Computed values

fcc Cu(111) with 4.5 Cl atoms per nm², deposited at random and annealed, mean of 2 samples, 89 Å² surface cell by PBEsol + Boltzmann transport (remark: the same calculation in r2SCAN missed its lab check) => diffuseness 1 - p of electron scattering (share of drift momentum lost, 0 if specular) 0.596, added resistivity times thickness per surface of a thick film 6.89 μΩ cm nm
hcp Ru(10-11) roughened by 0.5 monolayer of its own atoms on random lattice sites, mean of 2 samples, cut with its top layer 0.34 Å above the next, 105 Å² surface cell by r2SCAN + Boltzmann transport (remark: this method missed its lab check) => diffuseness 1 - p of electron scattering (share of drift momentum lost, 0 if specular) 0.880, added resistivity times thickness per surface of a thick film (averaged over current directions) 7.93 μΩ cm nm, added resistivity times thickness per surface of a thick film (current along [1-210]) 7.93 μΩ cm nm, added resistivity times thickness per surface of a thick film (current along [10-1-2]) 7.93 μΩ cm nm
clean Si-terminated NiSi(001) surface (MnP-type structure), terminated with the top layer 0.59 Å above the next ((Ni)) layer, surface cell area 103 Å² by LAK + Boltzmann transport (remark: the same calculation in r2SCAN missed its lab check on pure metals; the bare face reconstructs in this cell) => diffuseness 1 - p of electron scattering (share of drift momentum lost, 0 if specular) 0.421, added resistivity times thickness per surface of a thick film (averaged over current directions) 7.55 μΩ cm nm, added resistivity times thickness per surface of a thick film (current along [010]) 8.56 μΩ cm nm, added resistivity times thickness per surface of a thick film (current along [100]) 6.50 μΩ cm nm, diffuseness 1 - p of electron scattering (share of drift momentum lost, 0 if specular) (before relaxation) 0.170, added resistivity times thickness per surface of a thick film (if it were fully diffuse) 17.95 μΩ cm nm
bcc Mo(110) roughened by 0.25 monolayer of its own atoms on random lattice sites, mean of 2 samples, 112 Å² surface cell by r2SCAN + Boltzmann transport (remark: this method missed its lab check) => diffuseness 1 - p of electron scattering (share of drift momentum lost, 0 if specular) 0.728, added resistivity times thickness per surface of a thick film (averaged over current directions) 7.67 μΩ cm nm, added resistivity times thickness per surface of a thick film (current along [001]) 9.07 μΩ cm nm, added resistivity times thickness per surface of a thick film (current along [1-10]) 6.27 μΩ cm nm
fcc iridium (111) surface with one adsorbed fluorine atom per cell, surface cell area 102 Å² by r2SCAN + Boltzmann transport (remark: this method missed its lab check) => diffuseness 1 - p of electron scattering (share of drift momentum lost, 0 if specular) 0.601, added resistivity times thickness per surface of a thick film 3.52 μΩ cm nm, diffuse-scattering cross-section per defect 9.7 Å², rise in resistivity times thickness over the clean surface's, scaled to one defect per nm² 0.57 μΩ cm nm
F/NiAl(111) (CsCl type, Al termination, 1 adatom/cell), surface cell area 128 Å² by r2SCAN + Boltzmann transport (remark: this method missed its lab check on pure metals) => diffuseness 1 - p of electron scattering (share of drift momentum lost, 0 if specular) 0.739, added resistivity times thickness per surface of a thick film 11.67 μΩ cm nm, diffuse-scattering cross-section per defect -4.6 Å², rise in resistivity times thickness over the clean surface's, scaled to one defect per nm² -0.73 μΩ cm nm
Al-terminated θ-CuAl2(101) with a flat, clean surface, termination whose next layer down is (Al) at a depth of 1.19 Å, minimal surface unit cell by r2SCAN + Boltzmann transport (remark: this method missed its lab check on pure metals) => diffuseness 1 - p of electron scattering (share of drift momentum lost, 0 if specular) 0.957, added resistivity times thickness per surface of a thick film (averaged over current directions) 14.38 μΩ cm nm, added resistivity times thickness per surface of a thick film (current along [010]) 15.77 μΩ cm nm, added resistivity times thickness per surface of a thick film (current along [10-1]) 12.99 μΩ cm nm, diffuseness 1 - p of electron scattering (share of drift momentum lost, 0 if specular) (before relaxation) 1.000, added resistivity times thickness per surface of a thick film (if it were fully diffuse) 15.02 μΩ cm nm
N adsorbed on fluorite-type CoSi<sub>2</sub>(110) (one atom per surface cell), surface cell area 120 Å² by PBEsol + Boltzmann transport (remark: the same calculation in r2SCAN missed its lab check on pure metals; the bare face reconstructs in this cell) => diffuseness 1 - p of electron scattering (share of drift momentum lost, 0 if specular) 0.692, added resistivity times thickness per surface of a thick film (averaged over current directions) 11.73 μΩ cm nm, added resistivity times thickness per surface of a thick film (current along [1-10]) 12.56 μΩ cm nm, added resistivity times thickness per surface of a thick film (current along [001]) 10.91 μΩ cm nm, diffuse-scattering cross-section per defect 46.6 Å², rise in resistivity times thickness over the clean surface's, scaled to one defect per nm² 7.91 μΩ cm nm
bcc W(100) with 8.1 F atoms per nm², deposited at random and annealed, mean of 2 samples, 161 Å² surface cell by PBEsol + Boltzmann transport (remark: the same calculation in r2SCAN missed its lab check; the bare face reconstructs in this cell) => diffuseness 1 - p of electron scattering (share of drift momentum lost, 0 if specular) 0.708, added resistivity times thickness per surface of a thick film 12.25 μΩ cm nm
CsCl-type RuAl(110) roughened by a half-monolayer strip of its own atoms between two straight steps, steps about 12.7 Å apart, 76 Å² surface cell by LAK + Boltzmann transport (remark: the same calculation in r2SCAN missed its lab check on pure metals) => diffuseness 1 - p of electron scattering (share of drift momentum lost, 0 if specular) 0.641, added resistivity times thickness per surface of a thick film (averaged over current directions) 7.01 μΩ cm nm, added resistivity times thickness per surface of a thick film (current along [001], parallel to the steps) 1.03 μΩ cm nm, added resistivity times thickness per surface of a thick film (current along [1-10], across the steps) 13.09 μΩ cm nm
CsCl-type IrAl(110) with one surface Ir vacancy per cell, 101 Å² surface cell by r2SCAN + Boltzmann transport (remark: this method missed its lab check on pure metals; a wider cell would probably scatter more) => diffuseness 1 - p of electron scattering (share of drift momentum lost, 0 if specular) 0.419, added resistivity times thickness per surface of a thick film (averaged over current directions) 18.22 μΩ cm nm, added resistivity times thickness per surface of a thick film (current along [001]) 12.94 μΩ cm nm, added resistivity times thickness per surface of a thick film (current along [1-10]) 23.32 μΩ cm nm, diffuse-scattering cross-section per defect 17.3 Å², rise in resistivity times thickness over the clean surface's, scaled to one defect per nm² 7.54 μΩ cm nm
C1-structure NiSi<sub>2</sub>(111) with Si termination and one C adatom per simulation cell, terminated with the top layer 0.78 Å above the next ((Ni)) layer, surface cell area 151 Å² by LAK + Boltzmann transport (remark: the same calculation in r2SCAN missed its lab check on pure metals) => diffuseness 1 - p of electron scattering (share of drift momentum lost, 0 if specular) 0.607, added resistivity times thickness per surface of a thick film 19.03 μΩ cm nm, diffuse-scattering cross-section per defect 14.6 Å², rise in resistivity times thickness over the clean surface's, scaled to one defect per nm² 4.58 μΩ cm nm
D019 Al3Y(0001) with one adsorbed C atom per cell, 137 Å² surface cell by PBEsol + Boltzmann transport (remark: the same calculation in r2SCAN missed its lab check on pure metals; includes a change of the whole surface's reconstruction) => diffuseness 1 - p of electron scattering (share of drift momentum lost, 0 if specular) 0.719, added resistivity times thickness per surface of a thick film 43.79 μΩ cm nm, diffuse-scattering cross-section per defect 53.2 Å², rise in resistivity times thickness over the clean surface's, scaled to one defect per nm² 32.41 μΩ cm nm
CsCl-type ScAl(110) with one adsorbed N atom per cell, 128 Å² surface cell by r2SCAN + Boltzmann transport (remark: this method missed its lab check on pure metals; the bare face reconstructs in this cell) => diffuseness 1 - p of electron scattering (share of drift momentum lost, 0 if specular) 0.182, added resistivity times thickness per surface of a thick film (averaged over current directions) 6.87 μΩ cm nm, added resistivity times thickness per surface of a thick film (current along [001]) 7.45 μΩ cm nm, added resistivity times thickness per surface of a thick film (current along [1-10]) 6.31 μΩ cm nm, diffuse-scattering cross-section per defect 18.0 Å², rise in resistivity times thickness over the clean surface's, scaled to one defect per nm² 6.80 μΩ cm nm
Ir-terminated MnP-type IrSi(101) with a flat, clean surface, cut with its top layer 0.21 Å above the next (Si) layer, primitive surface cell by PBEsol + Boltzmann transport (remark: the same calculation in r2SCAN missed its lab check on pure metals) => diffuseness 1 - p of electron scattering (share of drift momentum lost, 0 if specular) 0.689, added resistivity times thickness per surface of a thick film (averaged over current directions) 21.96 μΩ cm nm, added resistivity times thickness per surface of a thick film (current along [010]) 0.61 μΩ cm nm, added resistivity times thickness per surface of a thick film (current along [10-1]) 43.57 μΩ cm nm, diffuseness 1 - p of electron scattering (share of drift momentum lost, 0 if specular) (before relaxation) 0.678, added resistivity times thickness per surface of a thick film (if it were fully diffuse) 31.89 μΩ cm nm
fcc Rh(111) with a thin melt-quenched Al<sub>2</sub>O<sub>3</sub> overlayer, overlayer of 50 atoms/nm², configurational average (n = 2), 100 Å² surface supercell by r2SCAN + Boltzmann transport (remark: this method missed its lab check; a learned potential made the layer) => diffuseness 1 - p of electron scattering (share of drift momentum lost, 0 if specular) 0.823, added resistivity times thickness per surface of a thick film 4.27 μΩ cm nm
D513 Ni2Al3(11-20) with one adsorbed F atom per cell, surface cell area 135 Å² by r2SCAN + Boltzmann transport (remark: this method missed its lab check on pure metals) => diffuseness 1 - p of electron scattering (share of drift momentum lost, 0 if specular) 0.253, added resistivity times thickness per surface of a thick film (averaged over current directions) 7.70 μΩ cm nm, added resistivity times thickness per surface of a thick film (current along [0001]) 8.45 μΩ cm nm, added resistivity times thickness per surface of a thick film (current along [1-100]) 6.93 μΩ cm nm, diffuse-scattering cross-section per defect 22.8 Å², rise in resistivity times thickness over the clean surface's, scaled to one defect per nm² 6.94 μΩ cm nm
clean Si-terminated RhSi(100) surface (MnP-type structure), termination whose next layer down is (Si) at a depth of 0.73 Å, minimal surface unit cell by LAK + Boltzmann transport (remark: the same calculation in r2SCAN missed its lab check on pure metals) => diffuseness 1 - p of electron scattering (share of drift momentum lost, 0 if specular) 0.644, added resistivity times thickness per surface of a thick film (averaged over current directions) 15.73 μΩ cm nm, added resistivity times thickness per surface of a thick film (current along [010]) 7.41 μΩ cm nm, added resistivity times thickness per surface of a thick film (current along [001]) 24.25 μΩ cm nm, diffuseness 1 - p of electron scattering (share of drift momentum lost, 0 if specular) (before relaxation) 0.695, added resistivity times thickness per surface of a thick film (if it were fully diffuse) 24.41 μΩ cm nm
face-centred cubic rhodium (100) with 7.8 × 10¹⁸ fluorine atoms per m², deposited randomly and annealed, averaged over 2 configurations, surface cell area 116 Å² by PBEsol + Boltzmann transport (remark: the same calculation in r2SCAN missed its lab check) => diffuseness 1 - p of electron scattering (share of drift momentum lost, 0 if specular) 0.848, added resistivity times thickness per surface of a thick film 5.68 μΩ cm nm